Computed values

Compound	Symmetry	Theory	Shear modulus (VRH average) [GPa]	Aggregate Young's modulus Y (VRH) [GPa]	Elastic constant C$_{11}$ [GPa]	Elastic constant C$_{12}$ [GPa]	Elastic constant C$_{13}$ [GPa]	Elastic constant C$_{33}$ [GPa]
rhombohedral AlGa$_7$P$_4$Sb$_4$	#160	SevenNet-l3i5 (machine-learned potential)	27.47	70.74	95.05	37.52	34.27	97.09